Calculated properties

r²SCAN + dilute-defect thermodynamics run on Mo3Al (Pm-3n), Al on Mo's site (remark: not checked against measurements) finished: effective E_f of the defect in stoichiometric material at low T = 1.38 eV
r²SCAN+rVV10//rev-vdW-DF2 run on the reaction CH3CC* → CH2CC* + H* on Si-terminated TaSi2(10-12) (remark: the same calculation in rev-vdW-DF2 missed its lab check) finished: barrier height from the adsorbed reactant to the transition state = 1.40 eV
rev-vdW-DF2 run on MoOCl4 adsorbed on the W(110)(2×1)-O surface with O in threefold hollows at 1/2 ML, coverage 0.88 per nm², intact (remark: partly dissociated, with a bond stretched by over 18%; at best metastable, as a reacted form is lower in r2SCAN+rVV10; a bond of the surface opens) finished: min. d(Mo–W), adsorbate Mo to surface W = 2.79 Å
r²SCAN+rVV10 run on Pca2_1 ZrO2:(Gd,Ti) with 12.5% Gd and 6.25% Ti on the cation sublattice and 3.12% charge-compensating V_O on the O sublattice, stress-free, one quasi-random Zr26Gd4Ti2O62 cell (remark: the polar phase is strongly distorted) finished: Q_Bader(Gd), mean = 2.21 e, Q_Bader(Zr), mean = 2.68 e, Q_Bader(Ti), mean = 2.33 e, Q_Bader(O), mean = -1.34 e